SrTe$_3$O$_8$ in P4$_2$/m
functional: r2SCAN meta-GGA
static relative permittivity: 22.5

Ga5As3S3 in Pmm2
functional: r2SCAN meta-GGA
static relative permittivity: 11.1

SrHf$_4$(AsO$_4$)$_6$ in R-3
functional: r2SCAN meta-GGA
static relative permittivity: 10.7

double perovskite Sr$_2$NdBiO$_6$
functional: r2SCAN meta-GGA
static relative permittivity: 20.2